Calculated properties

compound & symmetry & system & theory & result \\
\hline
diamond cubic Si & Fd-3m & Sr on Si's site & r²SCAN & nearest-neighbour Sr–Si distance, charge state +2 2.81 angstrom; off-centre displacement of the Sr atom at charge +2 1.18 angstrom; nearest-neighbour Sr–Si distance, charge state +1 2.81 angstrom; off-centre displacement of the Sr atom at charge +1 1.19 angstrom; nearest-neighbour Sr–Si distance, charge state 0 2.83 angstrom; off-centre displacement of the Sr atom at charge 0 1.20 angstrom \\
ordered Ge$_{0.25}$Si$_{0.75}$ & P$\bar{4}$m2, No. 115 & substitutional Sr impurity at the Ge site, an ordered alloy & DD-RSH-CAM & nearest-neighbour Sr–Si distance, charge state -2 3.01 angstrom; off-centre displacement of the Sr atom at charge -2 1.12 angstrom \\